Computed values

According to PBE0, the neutral point defect V_N (site 5 of 8) in GeSi₂N₄ [No. 6] (periodic cell with 28 atoms) (remark: doubtful) has a net spin magnetisation per cell of 0.250 Bohr magnetons and a largest on-site spin moment of 0.048 Bohr magnetons. According to r2SCAN+D3(BJ), the neutral point defect V_Cd (site 5 of 6) in Cd₆SSe₅ [No. 8] (periodic cell with 24 atoms) (remark: doubtful: the moment doesn't fit the electron count, so bands are partly filled on this k-mesh) has a net spin magnetisation per cell of 1.16 Bohr magnetons and a largest on-site spin moment of 0.183 Bohr magnetons. According to SCAN, Zn on the B site in β-CaB$_2$H$_8$ [P4$_2$/m, No. 84] (dopant: Zn, 25%) (remark: doubtful) has a net spin magnetisation per cell of 0.200 Bohr magnetons and a largest on-site spin moment of 0.050 Bohr magnetons. According to r²SCAN, Ti substituting for Nb in LiNbO2 [P63/mmc] (under +1% of biaxial strain in the (0001) plane, 1 in 8) (remark: doubtful) has a net spin magnetisation per cell of 0.360 Bohr magnetons and a largest on-site spin moment of 0.163 Bohr magnetons. According to HSE06, a neutral Pb vacancy (8-fold site) in PbHfO3 [Pbam] (40-atom cell) (remark: doubtful) has a net spin magnetisation per cell of 0.499 Bohr magnetons and a largest on-site spin moment of 0.089 Bohr magnetons. At the LDA level, a neutral I vacancy (site 2 of 2) in Cs2SnBrI5 [I4mm] (36-atom cell) (remark: doubtful) shows a net spin magnetisation per cell of 0.179 Bohr magnetons and a largest on-site spin moment of 0.032 Bohr magnetons. According to HSE06, a neutral Si vacancy (site 2 of 3) in open-framework Si (Si24) [Cmcm] (36-atom cell) (remark: doubtful) has a net spin magnetisation per cell of 2 Bohr magnetons. At the GGA-PBEsol level, the point defect Mo_Ta in AlTaO₄ [No. 13] (1/4 substitution) shows a net spin magnetisation per cell of 1 Bohr magnetons. At the WC level, the point defect Al_Ge in Ge₃Si₃N₈ [No. 174] (16.7% Al substitution) (remark: doubtful) shows a net spin magnetisation per cell of 0.004 Bohr magnetons and a largest on-site spin moment of 0.001 Bohr magnetons. At the AM05 level, the point defect C_N (next to 3 Al and 3 Sc) in Sc₂YAl₂N₅ [No. 166] (20% C substitution) (remark: doubtful) shows a net spin magnetisation per cell of 0.275 Bohr magnetons and a largest on-site spin moment of 0.159 Bohr magnetons. According to GGA-PBEsol, a neutral Li vacancy in Li2FeCl4 [Cmmm] (28-atom cell) has a net spin magnetisation per cell of 17 Bohr magnetons and a largest on-site spin moment of 3.529 Bohr magnetons. At the PBE+D3(BJ) level, the neutral point defect Sb_Ga (site 2 of 3) in GaAlSb₂ [No. 156] (periodic cell with 36 atoms) (remark: doubtful) shows a net spin magnetisation per cell of 0.209 Bohr magnetons and a largest on-site spin moment of 0.049 Bohr magnetons. According to r²SCAN, the neutral point defect Hᵢ in Li₂TaNbO₆ [No. 146] (periodic cell with 40 atoms) has a net spin magnetisation per cell of 1 Bohr magnetons and a largest on-site spin moment of 0.301 Bohr magnetons. According to r2SCAN+D4, the neutral point defect Brᵢ in KO₃Br [No. 160] (periodic cell with 45 atoms) has a net spin magnetisation per cell of 1 Bohr magnetons and a largest on-site spin moment of 0.430 Bohr magnetons. At the GGA-PBEsol level, a neutral Nb-on-Al antisite in AlNbO4 [Pnc2] (48-atom cell) shows a net spin magnetisation per cell of 2 Bohr magnetons and a largest on-site spin moment of 0.374 Bohr magnetons. At the LDA level, the point defect Ga_Zn in Zn₄SeS₃ [No. 215] (1/16 substitution) (remark: doubtful) shows a net spin magnetisation per cell of 0.924 Bohr magnetons.